Simulation summary

formula, space group, system, theory, M_tot per cell [Bohr magnetons]
monoclinic cesium uranyl chloride, C2/m, "N(O) center, 25% N", GGA-PBEsol, 1